EAM (force field) run on Cu₂Ag₆Fe (Fmmm) finished: Debye characteristic temperature from elastic data = 265.3 K
PBEsol run on AlRuMnTi (F4̄3m) finished: Debye characteristic temperature from elastic data = 493.1 K
PET-OMat-S (machine-learned potential) run on VTaCuO₆ (P1) (remark: not the ground state) finished: Debye characteristic temperature from elastic data = 411.2 K
LDA run on CuNi₂Ru (P4/mmm) finished: Debye characteristic temperature from elastic data = 499.5 K
PBEsol run on RhAgTe4 (P2/m) finished: Debye characteristic temperature from elastic data = 204.0 K
PBEsol run on Mg₂SeTe (R3̄m) finished: Debye characteristic temperature from elastic data = 331.0 K
PBEsol run on NbHf₂Sc₃N₆ (C2/m) finished: Debye characteristic temperature from elastic data = 680.0 K
PBEsol run on BaZn2Al5 (Immm) finished: Debye characteristic temperature from elastic data = 381.4 K
r2SCAN run on RhNbP (Pnma) finished: Debye characteristic temperature from elastic data = 439.4 K
PET-OMat-S (machine-learned potential) run on Sc2TaB2 (C2/c) finished: Debye characteristic temperature from elastic data = 413.9 K
MACE-MPA-0 (machine-learned potential) run on ScZrFeSi2 (C2/m) finished: Debye characteristic temperature from elastic data = 512.5 K
PBEsol run on AlPtSc (Pnma) finished: Debye characteristic temperature from elastic data = 263.5 K